{"formula": "Sn in bcc Mo (at the Σ13 (510)[001] STGB)", "case": "dopant on Mo site, 3.95 dopant atoms/nm²", "xc": "LAK + Landauer transport", "remark": "the same calculation in r2SCAN missed its lab check on pure metals' clean boundaries; may not be converged", "RA_doped − RA_clean [fΩ m²]": 0.416, "resistance–area product (RA) [fΩ m²]": 1.04, "R̄ [%]": 55.4, "Landauer conductance divided by cross-sectional area [×10¹⁵ S/m²]": 0.5325}
{"formula": "interstitial H at the (112)[1-10] symmetric tilt grain boundary in C11b MoSi2", "case": "boundary loaded with 2.44 solute atoms per nm²", "xc": "LAK + Landauer transport", "remark": "the same calculation in r2SCAN missed its lab check on pure metals' clean boundaries; may not be converged; sensitive to the cell, as the crystal has few channels", "RA_doped − RA_clean [fΩ m²]": -2.7, "resistance–area product (RA) [fΩ m²]": 13.6, "R̄ [%]": 61.3, "Landauer conductance divided by cross-sectional area [×10¹⁵ S/m²]": 0.04494}
{"formula": "H solute at the Rh Σ5(310)[001] STGB (fcc)", "case": "interstitial solute, areal density 4.38 nm⁻²", "xc": "r²SCAN + Landauer transport", "remark": "this method missed its lab check on pure metals' clean boundaries; may not be converged", "RA_doped − RA_clean [fΩ m²]": 0.012, "resistance–area product (RA) [fΩ m²]": 0.537, "R̄ [%]": 56.0, "Landauer conductance divided by cross-sectional area [×10¹⁵ S/m²]": 1.042}
{"formula": "Si solute at the Cu Σ5(310)[001] STGB (fcc)", "case": "dopant on Cu site, 1.24 dopant atoms/nm²", "xc": "r²SCAN + Landauer transport", "remark": "this method missed its lab check on pure metals' clean boundaries; may not be converged", "RA_doped − RA_clean [fΩ m²]": 0.038, "resistance–area product (RA) [fΩ m²]": 0.190, "R̄ [%]": 17.9, "Landauer conductance divided by cross-sectional area [×10¹⁵ S/m²]": 0.9403}
{"formula": "C at the (11-22)[1-100] symmetric tilt grain boundary in hcp Ru", "case": "interstitial, 4.23 solute atoms per nm²", "xc": "PBEsol + Landauer transport", "remark": "the same calculation in r2SCAN missed its lab check on pure metals' clean boundaries; may not be converged", "RA_doped − RA_clean [fΩ m²]": 0.021, "resistance–area product (RA) [fΩ m²]": 0.414, "R̄ [%]": 40.9, "Landauer conductance divided by cross-sectional area [×10¹⁵ S/m²]": 0.9863}
{"formula": "W_Al substitution at the Σ3 (112)[1-10] STGB in CsCl-type RuAl", "case": "boundary loaded with 4.59 solute atoms per nm²", "xc": "PBEsol + Landauer transport", "remark": "the same calculation in r2SCAN missed its lab check on pure metals' clean boundaries; may not be converged", "RA_doped − RA_clean [fΩ m²]": 0.528, "resistance–area product (RA) [fΩ m²]": 1.15, "R̄ [%]": 61.1, "Landauer conductance divided by cross-sectional area [×10¹⁵ S/m²]": 0.5315}
{"formula": "interstitial C at the asymmetric 52.2° grain boundary (3 -4 0)/(2 -11 10) (Σ75) in CsCl-type NiAl", "case": "site ranked 98 of 108 from the most stable by a learned potential, 0.81 solute atoms per nm²", "xc": "r²SCAN + Landauer transport", "remark": "this method missed its lab check on pure metals' clean boundaries; may depend on the cell's size; may not be converged", "RA_doped − RA_clean [fΩ m²]": 0.127, "resistance–area product (RA) [fΩ m²]": 0.849, "mean reflection coefficient for electrons arriving from the (3 -4 0) grain [%]": 46.4, "mean reflection coefficient for electrons arriving from the (2 -11 10) grain [%]": 46.9, "Landauer conductance divided by cross-sectional area [×10¹⁵ S/m²]": 0.5496}
{"formula": "B at the Σ11 (113)[1-10] STGB of Ir (fcc)", "case": "interstitial solute, areal density 8.16 nm⁻²", "xc": "PBEsol + SOC + Landauer transport", "remark": "the same calculation in r2SCAN missed its lab check on pure metals' clean boundaries; may not be converged", "RA_doped − RA_clean [fΩ m²]": 0.15, "resistance–area product (RA) [fΩ m²]": 0.478, "R̄ [%]": 48.1, "Landauer conductance divided by cross-sectional area [×10¹⁵ S/m²]": 1.007}
{"formula": "Cl substituting for Cu at the (211) twin boundary in θ-CuAl2", "case": "boundary loaded with 1.36 solute atoms per nm²", "xc": "r²SCAN + Landauer transport", "remark": "this method missed its lab check on pure metals' clean boundaries; may include another fault beside the boundary; may not be converged", "RA_doped − RA_clean [fΩ m²]": 0.216, "resistance–area product (RA) [fΩ m²]": 1.13, "R̄ [%]": 51.8, "Landauer conductance divided by cross-sectional area [×10¹⁵ S/m²]": 0.4586}
{"formula": "N-decorated asymmetric Σ75 (3 -4 0)/(2 -11 10) grain boundary (52.2°) in bcc W", "case": "lowest-energy structure located, 2.66 solutes per nm²", "xc": "r²SCAN + Landauer transport", "remark": "this method missed its lab check on pure metals' clean boundaries", "RA_doped − RA_clean [fΩ m²]": 0.11, "resistance–area product (RA) [fΩ m²]": 1.74, "mean reflection coefficient for electrons arriving from the (3 -4 0) grain [%]": 58.4, "mean reflection coefficient for electrons arriving from the (2 -11 10) grain [%]": 58.8, "Landauer conductance divided by cross-sectional area [×10¹⁵ S/m²]": 0.3374}